Formula & Case & Theory & Remark & Result \\
\hline
the reaction CO2* → CO* + O* on Ru(0001) precovered with 11.8 O per nm² & 1.02 nm² cell & RPBE//rev-vdW-DF2 & - & activation energy from the adsorbed reactant 1.97 eV; reverse activation energy relative to the separately adsorbed products 1.58 eV; TS energy vs. gas-phase reactant 2.06 eV \\
CCHCHCHCC* dissociation to CCCHCHCC* + H* at the (321) surface of molybdenum & - & RPBE//rev-vdW-DF2 & - & activation energy from the adsorbed reactant 1.06 eV \\
the reaction Al(hfac)(CH3)2* → Al(CH3)2* + hfac* on Al-terminated θ-CuAl2(001) & hfac: hexafluoroacetylacetonate & r²SCAN+rVV10//rev-vdW-DF2 & the same calculation in rev-vdW-DF2 missed its lab check & activation energy from the adsorbed reactant 0.64 eV; TS energy vs. gas-phase reactant -1.98 eV \\
CH$_{3}$CH(ads) → CH$_{3}$C(ads) + H(ads) on hexagonal MoSi$_{2}$(10-11) (Si termination) & - & r²SCAN+rVV10//rev-vdW-DF2 & the same calculation in rev-vdW-DF2 missed its lab check & activation energy from the adsorbed reactant 0.93 eV \\
reaction cyclo[C(CH3)(O)CHCHCHCH]* → (MeCp)* + O* on Ir(211) & - & RPBE//rev-vdW-DF2 & - & activation energy from the adsorbed reactant 1.33 eV \\
CNH$_{2}$* dissociation to CNH* + H* on the NiSi(111) surface exposing both Ni and Si & - & rev-vdW-DF2 & this method missed its lab check & activation energy from the adsorbed reactant 0.80 eV \\
SiF$_{2}$CH$_{3}$* → CH$_{3}$* + SiF$_{2}$* step on Si-terminated RhSi(011), MnP prototype, with b < a < c & - & r²SCAN+rVV10//rev-vdW-DF2 & the same calculation in rev-vdW-DF2 missed its lab check & activation energy from the adsorbed reactant 0.56 eV \\
scission of surface-bound Rh(CO)$_{3}$ into surface-bound Rh(CO)$_{2}$ and CO on Rh(111) & - & RPBE//rev-vdW-DF2 & - & activation energy from the adsorbed reactant 0.09 eV \\